First-principles data

Compound, Case, Functional, Remark, Result
amorphous HfO2 surface with an OH density of 6.7 nm⁻², "reaction O-H* + Hf(NEtMe)4 → O-Hf(NEtMe)3* + HNEtMe (Hf(NEtMe)4 = tetrakis(ethylmethylamido)hafnium) at a full inhibitor layer of ethanol (bound by EtOH + OH* → C2H5O* + H2O; 5.9 per nm²), 1.19 nm² supercell", optB88-vdW//r²SCAN+rVV10, "not checked against measurements; a lower path may exist; from a constrained structure, not a true saddle; one patch of a glass that a learned potential made", "apparent barrier (transition state vs. separated reactants) 4.25 eV; shift of the transition-state energy by the inhibitor, inhibited less uninhibited surface, each at its best site 6.43 eV"
bare W(110) slab, "reaction MoO2Br2 → MoO2Br2* (between the inhibitors) at a full inhibitor layer of butanethiol (bound by BuSH → C4H9S* + ½ H2; 6.1 per nm²), less one molecule per cell,, 1.48 nm² supercell", optB88-vdW//r²SCAN+rVV10, "not checked against measurements; the inhibitors move aside, over an unknown barrier; the reference layer relaxed to a lower form; the top may be a constrained point on the way into the layer", apparent barrier (transition state vs. separated reactants) -0.45 eV
amorphous SiO2 with 4.1 OH per nm², "reaction O-H* + Co(iPr-amd)2 → O-Co(iPr-amd)* + HiPr-amd (Co(iPr-amd)2 = bis(N,N'-diisopropylacetamidinato)cobalt) at a full inhibitor layer of (dimethylamino)trimethylsilane (bound by SiMe3(NMe2) + H* → SiC3H9* + C2H7N; 2.8 per nm²), 1.45 nm² cell", ωB97M-V//r²SCAN+rVV10, "not checked against measurements; a higher saddle may lie on the way; from a constrained structure, not a true saddle; one patch of a glass that a learned potential made; the slab has a lower form; the true top may be higher", "apparent barrier (transition state vs. separated reactants) 1.21 eV; activation energy E_a referenced to the adsorbed state 2.17 eV; shift of the transition-state energy by the inhibitor, inhibited less uninhibited surface, each at its best site 2.18 eV"
bare Mo(110) slab, "reaction Ta(NtBu)(NMe2)3 → Ta(NtBu)(NMe2)2* + NMe2* (Ta(NtBu)(NMe2)3 = (tert-butylimido)tris(dimethylamido)tantalum) at a full inhibitor layer of butanethiol (bound by BuSH → C4H9S* + ½ H2; 5.9 per nm²), 1.54 nm² supercell", r²SCAN+rVV10, "not checked against measurements; from a constrained structure, not a true saddle", "apparent barrier (transition state vs. separated reactants) 7.57 eV; activation energy E_a referenced to the adsorbed state 8.23 eV; shift of the transition-state energy by the inhibitor, inhibited less uninhibited surface, each at its best site 11.45 eV"
"distorted cubic TaN(100), bare", "reaction MoO2Cl2 → MoO2Cl* + Cl* at a full inhibitor layer of (dimethylamino)trimethylsilane (bound by SiMe3(NMe2) → SiC5H14N* + ½ H2; 1.9 per nm²), 1.54 nm² supercell", r²SCAN+rVV10, not checked against measurements; an unconfirmed saddle; its electronic state is in doubt; the ideal slab's distortion is peculiar to this cell, "apparent barrier (transition state vs. separated reactants) -5.96 eV; shift of the transition-state energy by the inhibitor, inhibited less uninhibited surface, each at its best site -0.04 eV"
"AlN(0001), with NH2 on three in four of the top Al atoms and NH3 on the rest", "reaction Mo(PhEt)2 → Mo(PhEt)* + PhEt (Mo(PhEt)2 = bis(ethylbenzene)molybdenum), 1.00 nm² cell", optB88-vdW//r²SCAN+rVV10, r2SCAN+rVV10 missed its lab check on barriers; a higher saddle may lie on the way; a lower path may exist; a structure isn't fully relaxed; an unconfirmed saddle; the polar slab has an unscreened field, apparent barrier (transition state vs. separated reactants) 0.81 eV
bare Ru(10-10) slab, "reaction [C5H14NSi]* + Hf(NMe2)4 → NMe2* + [C5H14NSi]Hf(NMe2)3* (Hf(NMe2)4 = tetrakis(dimethylamido)hafnium) at a full inhibitor layer of (dimethylamino)trimethylsilane (bound by SiMe3(NMe2) → SiC5H14N* + ½ H2; 2.2 per nm²), 0.92 nm² supercell", r²SCAN+rVV10, "not checked against measurements; a structure isn't fully relaxed; from a constrained structure, not a true saddle; its electronic state is in doubt; r2SCAN+rVV10's magnetism here may be an artefact", apparent barrier (transition state vs. separated reactants) 2.44 eV
wurtzite CoO(0001) with 5.7 bridging OH per nm² (a model of native cobalt oxide), "reaction MoCl5 → MoCl4* + Cl* at a full inhibitor layer of 3-hexyne (bound by hexyne + H* → C6H11*; 2.8 per nm²), less one molecule per cell,, 1.40 nm² supercell", rev-vdW-DF2//r²SCAN+rVV10, not checked against measurements; this method nearly closes the oxide's gap, "apparent barrier (transition state vs. separated reactants) -2.48 eV; activation energy E_a referenced to the adsorbed state 0.03 eV; shift of the transition-state energy by the inhibitor, inhibited less uninhibited surface, each at its best site 1.25 eV"